{"formula": "V3W", "sg": "Cmcm", "xc": "DFT-PBEsol", "calculated band gap [eV]": 0.00}
{"formula": "InAl3P2SbAs", "sg": "Amm2", "case": "at 3 GPa", "xc": "SG4", "calculated band gap [eV]": 0.00}